Q: What does r²SCAN+rVV10 and r²SCAN give for O7STe2 (Pmn21, #31)?
A: The largest longitudinal e is 1.36 C/m², the largest longitudinal d is 36.2 pC/N, the largest shear d is 37.5 pC/N, the size of hydrostatic d is 32.1 pC/N, the largest longitudinal g is 211 mV m/N and the largest thickness coupling k2 is 26.9 %.